Simulation summary

SiO2 on Si0.75Ge0.25(001) strained to Si, Si dangling bond (backed by two Si and one Ge, a model of the Pb1 centre) near the interface, 1.0 Å into the Si0.75Ge0.25 from interface 1 / HSE (remark: one site in one model; shallow levels aren't counted) / most stable defect charge state with the Fermi energy at the valence-band maximum of Si0.75Ge0.25 0.00 e / equilibrium charge state with EF at the conduction band edge of Si0.75Ge0.25 -1 e
H_i near the HfO2/SiO2/Si0.75Ge0.25(001) interface (Si0.75Ge0.25 strained to Si), 0.6 Å into the amorphous SiO2 from interface 4, the lower (001) face of Si0.75Ge0.25 against SiO2, bonded to 2 Si at charge +1, bonded to 1 Si at charge -1 / HISS (remark: one site in one model; shallow levels aren't counted; a lower state of another sort isn't counted; its depth differs with its charge) / most stable defect charge state with the Fermi energy at the valence-band maximum of Si0.75Ge0.25 1 e / equilibrium charge state with EF at the conduction band edge of Si0.75Ge0.25 -1 e